Calculated properties

* gas-phase abstraction Rh(acac)(cod) + CH3 → Rh(cyclo[CH2CH2CHCHCH2CHCHCH])(acac) + CH4, acac: acetylacetonate, cod: 1,5-cyclooctadiene: ωB97M-V//ωB97X-D3(BJ) (remark: this method missed its lab check on activation energies) activation enthalpy at 298 K (from separated reactants, doublet path) 34.5 kJ/mol
* gas-phase ligand transfer Ta(N(CH3)2)5 + Si2H6 -> TaH(N(CH3)2)4 + CH3N(CH3)SiH2SiH3: PBE0-D3(BJ)//ωB97X-D3(BJ) (remark: not checked against measurements) activation enthalpy at 298 K (from separated reactants, singlet path) 28.8 kJ/mol
* oxidative addition of SiH2Cl2 to Rh(C2H4)2(acac) in the gas phase, giving RhH(SiHCl2)(C2H4)2(acac), acac: acetylacetonate: PBE0-D3(BJ)//ωB97X-D3(BJ) (remark: the same calculation in ωB97M-V missed its lab check on activation energies) activation enthalpy at 298 K (from separated reactants, singlet path) 4.1 kJ/mol
* the gas-phase oxidative addition WCp2 + HF → WHCp2F: PW6B95-D3(BJ)//ωB97X-D3(BJ) (remark: the same calculation in ωB97M-V missed its lab check on activation energies; strong spin-orbit coupling is left out) activation enthalpy at 298 K (from separated reactants, triplet path) 57.0 kJ/mol
* gas-phase reaction MoBr4 + CH3OH → Mo(CH3O)Br3 + HBr: PW6B95-D3(BJ)//ωB97X-D3(BJ) (remark: the same calculation in ωB97M-V missed its lab check on activation energies; the saddle lies below the separated products) activation enthalpy at 298 K (from separated reactants, triplet path) 14.6 kJ/mol
* gas-phase ligand-exchange reaction SiHCl3 + SiH4 → SiH2Cl2 + SiH3Cl: ωB97M-V//ωB97X-D3(BJ) (remark: not checked against measurements) activation enthalpy at 298 K (from separated reactants, singlet path) 188.8 kJ/mol
* the gas-phase ligand exchange AlH(CH3)2 + SiF4 → AlH(CH3)F + SiF3CH3: ωB97M-V//ωB97X-D3(BJ) (remark: not checked against measurements) activation enthalpy at 298 K (from separated reactants, singlet path) 26.5 kJ/mol
* gas-phase addition of BCl3 to WOF4 to form W(BCl2O)ClF4: r²SCAN-D4//ωB97X-D3(BJ) (remark: not checked against measurements) activation enthalpy at 298 K (from separated reactants, singlet path) 46.4 kJ/mol
* gas-phase reaction HfCl4 + Si(OH)3(Si(OH)3) → Hf(Si(OH)3)Cl3 + SiCl(OH)3, second reactant: a molecular model of an oxygen vacancy, which is an Si-Si bond; surface modeled: silica: PBE0-D3(BJ)//ωB97X-D3(BJ) (remark: not checked against measurements; the saddle lies below the separated products; another of the model's groups binds in the highest saddle, which may lie too low; a lower saddle may exist) activation enthalpy at 298 K (from separated reactants, singlet path) 55.7 kJ/mol
* gas-phase abstraction from Nb(CH3)3Cl2 by CH3 to form Nb(CH3)3Cl and CH3Cl: PBE0-D3(BJ)//ωB97X-D3(BJ) (remark: the same calculation in ωB97M-V missed its lab check on activation energies) activation enthalpy at 298 K (from separated reactants, doublet path) 45.9 kJ/mol
* the gas-phase ligand exchange SiH(OCH3)3 + BH3 → SiH2(OCH3)2 + BH2OCH3: PW6B95-D3(BJ)//ωB97X-D3(BJ) (remark: not checked against measurements) activation enthalpy at 298 K (from separated reactants, singlet path) -17.8 kJ/mol
* gas-phase ligand-exchange reaction SiBr4 + SiH2Cl2 → SiHBr3 + SiHBrCl2: r²SCAN-D4//ωB97X-D3(BJ) (remark: not checked against measurements) activation enthalpy at 298 K (from separated reactants, singlet path) 165.7 kJ/mol
* Co(tmeda)Cl2 + OH → Co(CH3N(CH2)CH2CH2N(CH3)CH3)Cl2 + H2O (gas-phase abstraction), tmeda: tetramethylethylenediamine: PW6B95-D3(BJ)//ωB97X-D3(BJ) (remark: the same calculation in ωB97M-V missed its lab check on activation energies; spin-contaminated; a far lower saddle may exist) activation enthalpy at 298 K (from separated reactants, triplet path) -56.3 kJ/mol
* the gas-phase ligand exchange SiBr4 + Ga(CH3)3 → SiBr3CH3 + Ga(CH3)2Br: ωB97M-V//ωB97X-D3(BJ) (remark: not checked against measurements) activation enthalpy at 298 K (from separated reactants, singlet path) 101.7 kJ/mol
* gas-phase protolysis NiH(tmeda)Cl + H2 → NiH2(tmeda) + HCl, tmeda: tetramethylethylenediamine: PW6B95-D3(BJ)//ωB97X-D3(BJ) (remark: the same calculation in ωB97M-V missed its lab check on activation energies; the saddle lies below the separated products; a ground state's spin is unsure) activation enthalpy at 298 K (from separated reactants, singlet path) 90.1 kJ/mol
* gas-phase abstraction Cu(hfac)(vtms) + OH → Cu(Si(CH2)(CH3)2(CHCH2))(hfac) + H2O, hfac: hexafluoroacetylacetonate, vtms: vinyltrimethylsilane, SiC5H12: ωB97M-V//ωB97X-D3(BJ) (remark: this method missed its lab check on activation energies) activation enthalpy at 298 K (from separated reactants, doublet path) -32.5 kJ/mol
* gas-phase protolysis MoH2Cp2 + (CH3)2NNH2 → MoH(CH3N(CH3)NH)Cp2 + H2: r²SCAN-D4//ωB97X-D3(BJ) (remark: the same calculation in ωB97M-V missed its lab check on activation energies) activation enthalpy at 298 K (from separated reactants, singlet path) 239.1 kJ/mol
* gas-phase protolysis TiCpCl3 + HCOOH → Ti(HCOO)Cl3 + CpH: ωB97M-V//ωB97X-D3(BJ) (remark: this method missed its lab check on activation energies) activation enthalpy at 298 K (from separated reactants, singlet path) 136.6 kJ/mol
* gas-phase ligand-exchange reaction RhCl3 + SiH2I2 → RhCl2I + SiH2ClI: ωB97M-V//ωB97X-D3(BJ) (remark: not checked against measurements; a ground state's spin is unsure; a lower saddle may exist) activation enthalpy at 298 K (from separated reactants, triplet path) -30.5 kJ/mol
* gas-phase reaction WH2Cl3 + H2 → WH3Cl2 + HCl: r²SCAN-D4//ωB97X-D3(BJ) (remark: the same calculation in ωB97M-V missed its lab check on activation energies; the saddle lies below the separated products; a structure keeps a stray imaginary mode; strong spin-orbit coupling is left out) activation enthalpy at 298 K (from separated reactants, doublet path) 86.7 kJ/mol
* gas-phase reaction GeH4 + HBr → GeH3Br + H2: r²SCAN-D4//ωB97X-D3(BJ) (remark: the same calculation in ωB97M-V missed its lab check on activation energies) activation enthalpy at 298 K (from separated reactants, singlet path) 144.0 kJ/mol
* gas-phase ligand transfer Mo(N(CH3)2)4 + Si2H6 -> MoH(N(CH3)2)3 + CH3N(CH3)SiH2SiH3: PW6B95-D3(BJ)//ωB97X-D3(BJ) (remark: not checked against measurements; the saddle lies below the separated products) activation enthalpy at 298 K (from separated reactants, singlet path) 14.9 kJ/mol
* gas-phase silylation Ni(dmap)2 + SiH2Cl2 → Ni(SiHCl2)(dmap) + Hdmap, Hdmap: 1-dimethylamino-2-propanol, dmap: 1-dimethylamino-2-propoxide: ωB97M-V//ωB97X-D3(BJ) (remark: not checked against measurements; the saddle lies below the separated products; spin-contaminated; part of the path wasn't followed, so the barrier may be higher) activation enthalpy at 298 K (from separated reactants, singlet path) 67.9 kJ/mol
* gas-phase reaction GaH(C2H5)2 + H2 → GaH2(C2H5) + C2H6: ωB97M-V//ωB97X-D3(BJ) (remark: this method missed its lab check on activation energies) activation enthalpy at 298 K (from separated reactants, singlet path) 126.7 kJ/mol
* vapor-phase oxidative addition (OA) step MoI4 + H2 → MoH2I4: ωB97M-V//ωB97X-D3(BJ) (remark: this method missed its lab check on activation energies; the saddle lies below the product) activation enthalpy at 298 K (from separated reactants, singlet path) 115.6 kJ/mol
* the gas-phase abstraction Ru(CH2CHCHCH2)(PhEt) + F → Ru(cyclo[C(CHCH3)CHCHCHCHCH])(CH2CHCHCH2) + HF, PhEt: ethylbenzene: PBE0-D3(BJ)//ωB97X-D3(BJ) (remark: the same calculation in ωB97M-V missed its lab check on activation energies) activation enthalpy at 298 K (from separated reactants, doublet path) -179.4 kJ/mol
* gas-phase abstraction from Ti(CH3)Cl3 by NH2 to form Ti(CH2)Cl3 and NH3: r²SCAN-D4//ωB97X-D3(BJ) (remark: the same calculation in ωB97M-V missed its lab check on activation energies) activation enthalpy at 298 K (from separated reactants, doublet path) 1.9 kJ/mol
* gas-phase ligand exchange Mo((CH3)3CN)2Cl2 + SiH3N(CH3)2 → Mo((CH3)3CN)2(N(CH3)2)Cl + SiH3Cl: r²SCAN-D4//ωB97X-D3(BJ) (remark: not checked against measurements) activation enthalpy at 298 K (from separated reactants, singlet path) 12.5 kJ/mol
* the gas-phase silylation MoO2(acac)2 + SiH2Cl2 → MoO2(SiHCl2)(acac) + Hacac, Hacac: acetylacetone (enol), acac: acetylacetonate: r²SCAN-D4//ωB97X-D3(BJ) (remark: not checked against measurements) activation enthalpy at 298 K (from separated reactants, singlet path) 185.3 kJ/mol
* Si(CH3)3(N(CH3)2)(g) + PH3(g) → CH3N(CH3)Si(CH3)2PH2(g) + CH4(g): r²SCAN-D4//ωB97X-D3(BJ) (remark: the same calculation in ωB97M-V missed its lab check on activation energies) activation enthalpy at 298 K (from separated reactants, singlet path) 240.0 kJ/mol
* the gas-phase protolysis RhH(PF3)4 + HCl → RhCl(PF3)4 + H2: PBE0-D3(BJ)//ωB97X-D3(BJ) (remark: the same calculation in ωB97M-V missed its lab check on activation energies) activation enthalpy at 298 K (from separated reactants, singlet path) 134.9 kJ/mol
* gas-phase protolysis Ru(CH3)Cp(CO)2 + CH3CH2OH → Ru(CH3CH2O)Cp(CO)2 + CH4: PW6B95-D3(BJ)//ωB97X-D3(BJ) (remark: the same calculation in ωB97M-V missed its lab check on activation energies) activation enthalpy at 298 K (from separated reactants, singlet path) 201.9 kJ/mol